{"formula": "K2CdZnF6", "sg": "Fm-3m, no. 225", "xc": "DFT-PBEsol", "density [g/cm³]": 4.114, "mean distance to the nearest neighbour [Å]": 2.227, "lattice constant a [Å]": 8.422, "mean distance from the K site to its 12 nearest neighbours [Å]": 2.979}
{"formula": "CoGa2Al6", "sg": "P-62m, no. 189", "xc": "DFT-r2SCAN", "lattice constant a [Å]": 6.788, "lattice constant c [Å]": 3.528, "density [g/cm³]": 4.250, "mean distance to the nearest neighbour [Å]": 2.480}